DFT results

At the PBE0@PBE level, SrLaGaO4 (strontium lanthanum gallium oxide) (I4mm, tetragonal) (ε_[110] = +1%, uniaxial) shows a computed band gap of 5.99 eV.
At the DFT-PBEsol level, N2 P1 Sb1 Sr6 (P4/mmm, tetragonal) shows an elastic constant C33 of 119.3 GPa and an elastic constant C44 of 35.32 GPa.
At the DFT (LDA) level, Hf1 S1 Se1 (P2/m, monoclinic) shows a mean atomic volume of 22.1 Å^3/atom.
At the DFT-PBEsol level, the Co-Cu compound CoCu3 (Cmmm, orthorhombic) (+3% (001) biaxial strain, out-of-plane dimension fixed) shows a maximum local spin moment of 1.422 μB, a strain energy Es of 22.95 meV per atom and a direction-averaged in-plane stress σip (positive for tension) of 10.49 GPa.